Computed values

5-layer stack of WSe2 in AbA BcB CaC AcA CbC stacking, stacking notation starts at the bottom, capitals mark anions / optB86b-vdW (remark: not checked against measurements) / interlayer spacing between layers 1 and 2 from the bottom (nearest atomic planes): 3.198 angstrom / interlayer spacing between layers 2 and 3 from the bottom (nearest atomic planes): 3.198 angstrom / interlayer spacing between layers 3 and 4 from the bottom (nearest atomic planes): 3.188 angstrom / interlayer spacing between layers 4 and 5 from the bottom (nearest atomic planes): 3.199 angstrom
5-layer stack of BN in Ab Bc Ab Ba Cb stacking, stacking notation starts at the bottom, capitals mark anions / rev-vdW-DF2 (remark: not checked against measurements) / interlayer spacing between layers 1 and 2 from the bottom (nearest atomic planes): 3.272 angstrom / interlayer spacing between layers 2 and 3 from the bottom (nearest atomic planes): 3.258 angstrom / interlayer spacing between layers 3 and 4 from the bottom (nearest atomic planes): 3.275 angstrom / interlayer spacing between layers 4 and 5 from the bottom (nearest atomic planes): 3.273 angstrom
a 5-layer stack of WS2 in AbA CaC AbA CaC AbA stacking, sites lettered from the bottom, anions in capitals / r2SCAN+rVV10 / interlayer spacing between layers 1 and 2 from the bottom (nearest atomic planes): 3.132 angstrom / interlayer spacing between layers 2 and 3 from the bottom (nearest atomic planes): 3.121 angstrom / interlayer spacing between layers 3 and 4 from the bottom (nearest atomic planes): 3.121 angstrom / interlayer spacing between layers 4 and 5 from the bottom (nearest atomic planes): 3.132 angstrom
3-layer MoS2 with mixed 3R/2H stacking (AbA BcB CbC), stacking notation starts at the bottom, capitals mark anions / DFT-LDA (remark: not checked against measurements) / interlayer spacing between layers 1 and 2 from the bottom (nearest atomic planes): 2.893 angstrom / interlayer spacing between layers 2 and 3 from the bottom (nearest atomic planes): 2.927 angstrom